Simulation summary

Formula & Space group & System & Method & Remark & Result \\
\hline
an extra In atom in amorphous Ni50Ta50 & - & relaxed from the largest voids, mean over sites & DFT (r2SCAN) & a learned potential made the glass & In Bader charge at the local minimum -0.15 e; volume of the Bader basin of In at its resting site 17.6 Å^3; atomic magnetic moment of In at a local energy minimum 0 μB; nearest-neighbour distance from In at its equilibrium position 2.50 Å \\
CuAu-I ordered In$_{0.5}$Ga$_{0.5}$As & P$\bar{4}$m2, tetragonal & H$_\text{i}$–S$_\text{As}$ center, In and Ga in alternate (001) planes (the real alloy is mostly random), charge 0, atom: In with 1 S at 2.57 Å and 3 As at 2.61 to 2.63 Å, 2.6 Å from the defect & DFT (r2SCAN) & - & net Bader charge on In in the ground state 0.81 e; shift in the QTAIM atomic charge of In from its value in the defect-free crystal 0.10 e \\
Al$_{3}$Nb & I4/mmm, tetragonal & In$_\text{Al}$, the lowest of the inequivalent sites & DFT (r2SCAN) & - & net Bader charge of indium -0.86 e; μ(In) 0 μB; trace of the relaxation volume tensor 6.4 Å^3; closest In-Al contact 2.77 Å; closest In-Nb contact 2.92 Å \\